DFT results

scalar-relativistic r2SCAN gives an isolated pair of neutral Cl atoms (lowest electronic state found, classical scattering by the repulsive part of the potential, Cl striking Cl at rest, by laboratory energy) (remark: not checked against measurements) a S_n(E = 200 eV) of 329 eV Å², a S_n(E = 600 eV) of 575 eV Å², a S_n(E = 2000 eV) of 829 eV Å² and a S_n(E = 6000 eV) of 1070 eV Å². scalar-relativistic r2SCAN predicts that an isolated pair of neutral Ne and Cs atoms (lowest electronic state found, classical scattering by the repulsive part of the potential, Ne striking Cs at rest, by laboratory energy) (remark: not checked against measurements) has a S_n(E = 115 eV) of 95.3 eV Å², a S_n(E = 346 eV) of 171 eV Å² and a S_n(E = 1152 eV) of 283 eV Å². scalar-relativistic r2SCAN gives an isolated pair of neutral B and W atoms (lowest electronic state found, classical scattering by the repulsive part of the potential, W striking B at rest, by laboratory energy) (remark: not checked against measurements) a S_n(E = 1801 eV) of 472 eV Å², a S_n(E = 5402 eV) of 832 eV Å², a S_n(E = 18006 eV) of 1340 eV Å² and a S_n(E = 54019 eV) of 1840 eV Å². scalar-relativistic r2SCAN predicts that a neutral Ru atom interacting with a neutral Sb atom in vacuum (lowest state found, repulsive part of V(R), classical collision of moving Sb with stationary Ru, lab-frame projectile energy) (remark: not checked against measurements) has a S_n(E = 220 eV) of 584 eV Å², a S_n(E = 661 eV) of 1130 eV Å², a S_n(E = 2205 eV) of 2090 eV Å² and a S_n(E = 6614 eV) of 3440 eV Å². scalar-relativistic r2SCAN predicts that a neutral As atom interacting with a neutral Cs atom in vacuum (lowest state found, repulsive part of V(R), classical collision of moving Cs with stationary As, lab-frame projectile energy) (remark: not checked against measurements) has a S_n(E = 277 eV) of 673 eV Å², a S_n(E = 832 eV) of 1230 eV Å², a S_n(E = 2774 eV) of 2250 eV Å² and a S_n(E = 8322 eV) of 3520 eV Å². scalar-relativistic r2SCAN predicts that a neutral Cl atom interacting with a neutral Ti atom in vacuum (lowest state found, repulsive part of V(R), classical collision of moving Cl with stationary Ti, lab-frame projectile energy) (remark: not checked against measurements) has a S_n(E = 174 eV) of 279 eV Å², a S_n(E = 522 eV) of 493 eV Å², a S_n(E = 1741 eV) of 779 eV Å² and a S_n(E = 5222 eV) of 1040 eV Å². scalar-relativistic r2SCAN predicts that a neutral La atom interacting with a neutral Tl atom in vacuum (lowest state found, repulsive part of V(R), classical collision of moving Tl with stationary La, lab-frame projectile energy) (remark: not checked against measurements) has a S_n(E = 247 eV) of 741 eV Å², a S_n(E = 741 eV) of 1430 eV Å², a S_n(E = 2471 eV) of 2790 eV Å² and a S_n(E = 7414 eV) of 4690 eV Å². scalar-relativistic r2SCAN gives a neutral I atom interacting with a neutral Ir atom in vacuum (lowest state found, repulsive part of V(R), classical collision of moving Ir with stationary I, lab-frame projectile energy) (remark: not checked against measurements) a S_n(E = 251 eV) of 688 eV Å², a S_n(E = 754 eV) of 1380 eV Å², a S_n(E = 2515 eV) of 2660 eV Å² and a S_n(E = 7544 eV) of 4500 eV Å². scalar-relativistic r2SCAN predicts that an isolated pair of neutral Si and Ni atoms (lowest electronic state found, classical scattering by the repulsive part of the potential, Si striking Ni at rest, by laboratory energy) (remark: not checked against measurements) has a S_n(E = 148 eV) of 181 eV Å², a S_n(E = 444 eV) of 335 eV Å², a S_n(E = 1479 eV) of 558 eV Å² and a S_n(E = 4436 eV) of 776 eV Å². scalar-relativistic r2SCAN predicts that a neutral C atom interacting with a neutral Ga atom in vacuum (lowest state found, repulsive part of V(R), classical collision of moving C with stationary Ga, lab-frame projectile energy) (remark: not checked against measurements) has a S_n(E = 117 eV) of 61.9 eV Å², a S_n(E = 352 eV) of 102 eV Å², a S_n(E = 1172 eV) of 161 eV Å² and a S_n(E = 3517 eV) of 200 eV Å². scalar-relativistic r2SCAN gives a neutral Sr atom interacting with a neutral Pd atom in vacuum (lowest state found, repulsive part of V(R), classical collision of moving Pd with stationary Sr, lab-frame projectile energy) (remark: not checked against measurements) a S_n(E = 221 eV) of 506 eV Å², a S_n(E = 664 eV) of 997 eV Å², a S_n(E = 2215 eV) of 1910 eV Å² and a S_n(E = 6644 eV) of 3010 eV Å². scalar-relativistic r2SCAN gives a neutral Y atom interacting with a neutral Mo atom in vacuum (lowest state found, repulsive part of V(R), classical collision of moving Mo with stationary Y, lab-frame projectile energy) (remark: not checked against measurements) a S_n(E = 208 eV) of 482 eV Å², a S_n(E = 624 eV) of 946 eV Å², a S_n(E = 2079 eV) of 1760 eV Å² and a S_n(E = 6238 eV) of 2740 eV Å². scalar-relativistic r2SCAN predicts that a neutral Ga atom interacting with a neutral Hf atom in vacuum (lowest state found, repulsive part of V(R), classical collision of moving Ga with stationary Hf, lab-frame projectile energy) (remark: not checked against measurements) has a S_n(E = 139 eV) of 251 eV Å², a S_n(E = 417 eV) of 479 eV Å², a S_n(E = 1391 eV) of 910 eV Å² and a S_n(E = 4172 eV) of 1540 eV Å². scalar-relativistic r2SCAN gives a neutral Mn atom interacting with a neutral Br atom in vacuum (lowest state found, repulsive part of V(R), classical collision of moving Mn with stationary Br, lab-frame projectile energy) (remark: not checked against measurements) a S_n(E = 169 eV) of 313 eV Å², a S_n(E = 506 eV) of 582 eV Å², a S_n(E = 1688 eV) of 1020 eV Å² and a S_n(E = 5063 eV) of 1520 eV Å². scalar-relativistic r2SCAN predicts that an isolated pair of neutral Ar and In atoms (lowest electronic state found, classical scattering by the repulsive part of the potential, Ar striking In at rest, by laboratory energy) (remark: not checked against measurements) has a S_n(E = 135 eV) of 229 eV Å², a S_n(E = 404 eV) of 401 eV Å², a S_n(E = 1348 eV) of 703 eV Å² and a S_n(E = 4044 eV) of 1030 eV Å². scalar-relativistic r2SCAN gives a neutral Cd atom interacting with a neutral Bi atom in vacuum (lowest state found, repulsive part of V(R), classical collision of moving Bi with stationary Cd, lab-frame projectile energy) (remark: not checked against measurements) a S_n(E = 286 eV) of 766 eV Å², a S_n(E = 858 eV) of 1520 eV Å², a S_n(E = 2859 eV) of 2940 eV Å² and a S_n(E = 8577 eV) of 4950 eV Å².